{"formula": "ScAl", "sg": "Pm3̄m", "case": "K in solid solution, chemical potentials bounded by the elemental phases or spontaneous vacancy formation, competing compounds not considered", "xc": "RPBE on r²SCAN geometries", "remark": "the same calculation in r2SCAN missed its lab check; may not be converged with the cell's size; this route is in doubt", "Q (V_Sc mechanism, equilibrium, Sc-rich, from the most stable site) [eV]": 2.53, "Q (V_Sc mechanism, equilibrium, Al-rich, from the most stable site) [eV]": 1.67}